DFT results

HfN (hafnium nitride) (space group Fm-3m), [111] tensile deformation with full transverse and shear relaxation
functional: r2SCAN
remark: past the first instability in r2SCAN
smallest hafnium–nitrogen separation at maximum stress between atoms that were neighbours at zero strain: 2.57 Å
d_max(Hf–N) at peak stress over pairs that are neighbors at zero strain: 2.57 Å